Computed values

PBEsol gives Y2GaAlN4 (Pmm2) a computed Eg of 1.13 eV.
PET-MAD-S 1.6 (machine-learned potential) gives InGaSb₂ (Ima2) a volume per atom of 32.0 Å^3/atom.